Simulation summary

hexagonal LiBH4 (P63mc) / DFT-r2SCAN / distance to the convex hull 35 meV per atom / atomisation energy per atom 3.19 eV/atom / density 0.66 g cm⁻³ [experiment: LiBH4 (orthorhombic, Pnma): density = 0.66 g/cm³]
rhombohedral PdTi3Se6 (R-3, #148) / DFT-r2SCAN / DOS at EF 0.32 per eV per atom
Fe2PdPt (Cmmm) / DFT-r2SCAN / unscreened Drude plasma frequency ħω_p 6.36 eV / minimum principal-axis bare plasma energy ħω_p,min 6.04 eV / quasi-static Q_LSPR (−ε1/ε2) at 633 nm 0.15 / solar absorptance of an opaque sample 36 % / visible transmittance T_vis at a film thickness of 10 nm 18 % / width of the hyperbolic region 0.00 eV
cubic EuSe (Pm-3m, #221) / r2SCAN+rVV10 / net spin moment 3.50 μ_B/atom [experiment: EuSe (Fm-3m): saturation moment per atom = 3.5 μB]
triclinic KNd(SO4)2 (P-1, #2) / DFT-r2SCAN / average Bader volume per K atom 18.2 Å^3 / average Bader volume per Nd atom 16.4 Å^3 / average Bader volume per S atom 3.4 Å^3 / average Bader volume per O atom 14.7 Å^3
monoclinic Ba2AcPaAs4 (P2/m, #10) / r2SCAN+rVV10 / electric field gradient Vzz at Ac 12.1 ×10²¹ V/m² / EFG asymmetry (Ac) 0.68
cubic NbMoCr4 (F-43m, #216) / DFT-r2SCAN / net magnetization 0.16 T / spin polarization at EF 6 %
monoclinic Pb2MgBr6 (C2/m, #12) / r2SCAN+rVV10 / electric field gradient Vzz at Pb 6.62 ×10²¹ V/m² / EFG asymmetry (Pb) 0.93 / electric field gradient Vzz at Mg 0.37 ×10²¹ V/m² / EFG asymmetry (Mg) 0.09 / magnitude of the Mg quadrupole coupling constant 1.80 MHz / Mg NQR frequency ν_NQR (highest line) 0.540 MHz
Cr3CoP4 (Pm) / DFT-r2SCAN (remark: metallic, and in good metals electrons carry most of the heat) / Pugh's ratio B/G 1.06 / vl 6.39 km s⁻¹ / shear sound velocity 4.13 km s⁻¹ / Debye sound velocity vD 4.54 km s⁻¹ / Debye temperature TD 572 K / lower limit of lattice thermal conductivity 1.5 W m-1 K-1
Cu3Au8 (C2/m) / DFT-r2SCAN / real part of the dielectric function at 633 nm -9.1 / Im(ε) at 633 nm 6.9
CaCrP2O7 (P-1) / r2SCAN+U / Weiss temperature 7.5 K
monoclinic AuGeTe3 (C2/m, #12) / r2SCAN+rVV10 / intensity reflection coefficient at 450 nm 38 % / intensity reflection coefficient at 550 nm 40 % / intensity reflection coefficient at 633 nm 46 % / intensity reflection coefficient at 650 nm 46 %
Cs2TlBiF6 (Fm-3m) / r2SCAN + spin-orbit coupling / spin splitting ΔEVB 0.00 meV / k-linear spin-splitting coefficient of the valence band 0.00 eV Å / conduction band spin-splitting energy 0.00 meV / conduction-band spin-splitting constant α 0.00 eV Å
tetragonal ScZr2Rh9 (P4/mmm, #123) / DFT-r2SCAN / CIELAB lightness 81 / CIELAB a* 11 / yellowness (b*) 5 / CIELAB chroma C* 12
monoclinic CaSn2F6 (C2/c, #15) / DFT-r2SCAN / electron effective mass along the c axis 1.3 m0 / effective electron mass along a* 3.7 m0 / conduction-band effective mass along b 6.2 m0
triclinic C30H22Cl4CuN8O4 (P-1, #2) / r2SCAN+rVV10 / shortest C–H bond length 1.08 Å / shortest C–N bond length 1.16 Å / shortest C–O bond length 1.22 Å / dNN(N–N) 1.27 Å / dNN(C–C) 1.38 Å / shortest C–Cl bond length 1.72 Å
trigonal Ba3InTe2O9 (P-3m1, #164) / DFT-r2SCAN / DOS at EF 0.19 per eV per atom
YSbAs2 (Pm) / r2SCAN+rVV10 / ħω_p 1.15 eV / vF,rms 5.63 ×10⁵ m/s / ρ0 × λ 221 ×10⁻¹⁶ Ω m² / lowest plasma frequency ωp 0.31 eV / maximum plasma frequency 1.46 eV / ρλ along the most favorable axis 150 ×10⁻¹⁶ Ω m²
monoclinic Cs2Ca3F8 (C2/m, #12) / DFT-r2SCAN / cell volume per atom 21.6 Å³ per atom
rhombohedral Zr2Co15Ni2 (R-3m, #166) / DFT-r2SCAN / resistivity–mean free path product along the worst axis 17.5 ×10⁻¹⁶ Ω m² / spin polarisation of the current 71 %
ZrRuIn5 (P4/mmm) / DFT-r2SCAN / K0 96 GPa
orthorhombic BaCuSb2 (Cmcm, #63) / r2SCAN+rVV10 / ⟨q_Bader⟩(Ba) 1.28 e / ⟨q_Bader⟩(Cu) -0.10 e / ⟨q_Bader⟩(Sb) -0.59 e
triclinic C8H10Br2Cl4N6O2Pd (P-1, #2) / r2SCAN+rVV10 / average Bader volume per Pd atom 20.9 Å^3 / average Bader volume per C atom 7.3 Å^3 / average Bader volume per O atom 17.9 Å^3 / average Bader volume per N atom 14.0 Å^3 / average Bader volume per H atom 3.4 Å^3 / average Bader volume per Br atom 34.8 Å^3
cubic MnNiCuIn (F-43m, #216) / DFT-r2SCAN / stiffness matrix element C11 149 GPa / stiffness matrix element C12 117 GPa / stiffness matrix element C44 83.5 GPa